DFT results

Task: estimate the DFT-r2SCAN result for MoO6YZn2 in P1, #1.
Answer: theoretical band gap 0.52 eV